Calculated properties

HfSeS2 [Pm] / r²SCAN+rVV10 / density: 6.25 g/cm³ / energy above competing phases: 27 meV/atom / cohesive energy: 5.21 eV/atom
Sc3AlB [Pm-3m] / HSE06 hybrid DFT / density: 2.86 g/cm³